We ran r2SCAN, against HSE06's band edges on an As_Se center in ZnAlPSe in R3m and found that its acceptor charge transition level referenced to the VBM is 0.73 eV and its ionisation energy of the defect's deepest level with respect to the closer band edge is 0.73 eV.
We ran DFT-r2SCAN on a (0001) slab of CaTh3N4 in P63/mmc and found that its surface energy γ is 1.21 J/m2.
When Fe64PtSi63 in Pm-3m is calculated with DFT-r2SCAN, the calculated density is 7.04 g/cc, the crystal binding energy relative to isolated atoms is 4.93 eV/atom and the N(E_F) is 0.144 per eV per atom.
We ran DFT-r2SCAN on the (130) surface of YSc2O4 in Cmcm and found that its adsorption energy of intact H2 (r²SCAN) is -0.12 eV.
We ran DFT-r2SCAN on the (211) surface of Sr2CoNbO6 in Fm-3m (no spin) and found that its surface energy γ is 1.71 J/m2.
We ran DFT-HSE06 on BaSiO3 in P212121 and found that its computed E_g (direct) is 6.48 eV, its computed energy gap including spin-orbit interaction is 6.34 eV, its calculated density is 4.38 g/cc and its signed distance to the hull of all other phases (positive above) is 23 meV atom⁻¹. As measured, it has a density of 4.399 g/cm³ (orthorhombic, 298 K).
We ran r2SCAN+rVV10 on orthorhombic Ag3Sn and found that its elongation of the Wulff shape is 1.05, its flatness of the equilibrium crystal habit is 1.01, its fraction of the Wulff shape covered by the predominant {hkl} family is 24 %, its average surface energy of the equilibrium crystal shape is 0.988 J/m2, its formation energy ΔE_f for a 5 nm crystallite is 0.144 eV/atom and its sphericity of the equilibrium crystal shape is 0.94.
When the (001) surface of ScGeSe in P4/nmm is calculated with RPBE, the ΔE_H (RPBE) is 0.43 eV, the RPBE-calculated adsorption energy E_ads for OH is -0.09 eV and the RPBE adsorption energy difference ΔE_H − ΔE_OH is 0.52 eV.
We ran DFT-r2SCAN on DyCoSi in Pnma and found that its formation energy is -0.69 eV/atom.
We ran DFT-r2SCAN on LuMnSn2 in Pbam and found that its calculated density is 8.81 g/cc, its signed distance to the hull of all other phases (positive above) is -21 meV atom⁻¹, its crystal binding energy relative to isolated atoms is 3.93 eV/atom and its N(E_F) is 0.46 per eV per atom.
We ran DFT-HSE06 on LiSbS2 in R-3 and found that its computed energy gap is 1.82 eV.
When La2Ir2O7 in Fd-3m is calculated with DFT-r2SCAN, the volume per atom is 13.1 A^3/atom.